First-principles data

When the dissociation of adsorbed Ta(CH3O)4(NH3) to adsorbed Ta(CH3O)3(NH3) and CH3O on N-terminated ε-TaN(10-11) is calculated with r²SCAN+rVV10//rev-vdW-DF2 (remark: this method puts whole depositions too far uphill), the reaction energy (each species adsorbed separately) is -0.47 eV.
When the elementary step cyclo[C(CH3)(O)CHCHCHCH]* + O* -> cyclo[C(CH3)(O)CHCCHCH]* + OH* on the Rh(100) surface is calculated with r²SCAN+rVV10//rev-vdW-DF2 (remark: not checked against measurements), the reaction energy (each species adsorbed separately) is 0.42 eV.
When the reaction Ti(N(CH3)2)Cl2* → Ti(N(CH3)2)Cl* + Cl* on Si-terminated C49-TiSi2(021) (axes a < c < b) is calculated with RPBE//rev-vdW-DF2 (remark: this method puts whole depositions too far uphill), the reaction energy (each species adsorbed separately) is -0.24 eV.
When W(C6H6)* → W* + C6H6* on the W(110) surface is calculated with optB88-vdW//rev-vdW-DF2 (remark: this method puts whole depositions too far uphill; an adsorbate's ring lies on the surface, and has nearly left its metal), the reaction energy (each species adsorbed separately) is -0.10 eV.
We ran HSE06-D3(BJ)//r²SCAN+rVV10 on the etch step (*O)2(*SiCl)SiCl + Cl(g) → (*O)2SiCl2 + *SiCl• (Cl• breaking the Si-Si dimer bond; O inserted in two of its back bonds) on Si(100)-(2×1), with one Cl on each dimer atom (1.18 nm² cell) (remark: not checked against measurements; its electronic state is in doubt; without the halogen atom's spin-orbit coupling) and found that its reaction energy (from the separated reactants to the product) is -2.02 eV.
We ran optB88-vdW//rev-vdW-DF2 on the elementary step Ir(CH3C(O)CHC(CH2)O)(ads) → Ir(ads) + CH3C(O)CHC(CH2)O(ads) on the Ir(100) surface (remark: this method puts whole depositions too far uphill) and found that its reaction energy (each species adsorbed separately) is 0.08 eV.
When the etch step (*As)2(*AsH)GaBr → the surface without it + GaBr(g) (GaBr leaving; once the site has reacted with 1 HBr) on adsorbate-free GaAs(110) (1.35 nm² slab model) is calculated with rev-vdW-DF2//r²SCAN+rVV10 (remark: not checked against measurements), the reaction energy (to the separated products) is 2.20 eV and the desorption energy of the gaseous product is 0.95 eV.
When the reaction Si-Si + HCl → Si-Cl + H-Si of one molecule with one Si-Si bond in hydrogenated amorphous silicon (a-Si:H) containing 10% hydrogen (H12Si108 supercell) (averaged over 3 representative bonds) is calculated with PBE0-D3(BJ) on r²SCAN+rVV10 geometries (remark: the same calculation in r2SCAN+rVV10 missed its lab check on reaction energies; a learned potential made the glass; some cells of the glass have a lower form; many such bonds gave no path; at some sites the attacked bond doesn't fully break), the reaction energy (from the free gas and the empty glass, negative if favourable) is 0.20 eV.
When the reaction H2O* + Cl* → HCl* + OH* on Mo(110) precovered with 8.9 Cl per nm² (lateral cell area: 1.12 nm²) is calculated with optB88-vdW//rev-vdW-DF2 (remark: not checked against measurements; the layer rearranges into a higher form than its reference, and a lower one may exist), the reaction energy (each species adsorbed separately) is -0.21 eV.
We ran RPBE//rev-vdW-DF2 on CHNH* → CH* + NH* on the (110) face of NiAl, Al/Ni-terminated, with 5.3 Al(CH3) nm⁻² preadsorbed (lateral cell area: 0.94 nm²) (remark: not checked against measurements; an adsorbed state may be short-lived) and found that its reaction energy (each species adsorbed separately) is 0.03 eV.
We ran RPBE//rev-vdW-DF2 on Al(CH3)* → Al* + CH3* on the Al-terminated Ni2Al3(10-11) surface (remark: this method puts whole depositions too far uphill) and found that its reaction energy (each species adsorbed separately) is -0.11 eV.
When the reaction SiH2Br* → SiHBr* + H* on Si-terminated Mo5Si3(110) is calculated with r²SCAN+rVV10//rev-vdW-DF2 (remark: not checked against measurements), the reaction energy (each species adsorbed separately) is -0.08 eV.
When Al(N(CH3)2)2(ads) + ZrI4(ads) → Al(N(CH3)2)2I(ads) + ZrI3(ads) on Al-terminated D0₂₃-ZrAl3(110) is calculated with optB88-vdW//rev-vdW-DF2 (remark: this method puts whole depositions too far uphill), the reaction energy (each species adsorbed separately) is 0.10 eV.
We ran PBE0-D3(BJ) on r²SCAN+rVV10 geometries on the reaction Si-CH3 + HBr → Si-Br + CH4 of one molecule with one Si-CH3 bond in organosilicate glass (SiCOH) with one methyl group to each Si (modelled as Si22C22O33H66) (at one 1.84 Å bond picked as typical, with the attacked Si bonded to O at 1.62, O at 1.63, O at 1.63 and C at 1.84 Å, and the leaving C to 3 H and 1 Si at angles of 111°, 111° and 111° to the bond) (remark: the same calculation in r2SCAN+rVV10 missed its lab check on reaction energies; the glass is a bond-switching model) and found that its reaction energy (from the free gas and the empty glass, with the by-product removed to the gas, negative if favourable) is -1.01 eV.
We ran r²SCAN+rVV10 on the reaction Si-CH3 + CH3OH → Si-OCH3 + CH4 of one molecule with one Si-CH3 bond in organosilicate glass (SiCOH) in porous form (methyl:Si = 2:3, cell formula Si27C18O45H54) (one bond chosen as representative, 1.84 Å long, coordination 3 O + 1 C at the attacked Si and 3 H + 1 Si at the leaving C, angles to the bond at that C 109°, 111°, 112°) (remark: this method missed its lab check on reaction energies; the glass is a bond-switching model) and found that its reaction energy (from the free gas and the empty glass, with the by-product removed to the gas, negative if favourable) is -1.26 eV.
We ran HSE06-D3(BJ)//r²SCAN+rVV10 on the reaction O-GaEt2* + O3 → O-GaEt(CH2CH2-OOOH)* (oxidant's insertion; following O-H* + GaEt3 → O-GaEt2* + C2H6; the grafted Ga is bonded to one O and one OH of the surface) on OH-terminated β-Ga2O3(010) with 5.8 terminal OH/nm² plus 5.8 bridging OH/nm² (lateral cell area of 1.37 nm²) (remark: not checked against measurements) and found that its reaction energy (from the separated reactants to the product) is -2.18 eV and its reaction energy (from the separated reactants to the product, at the best site found) is -2.72 eV.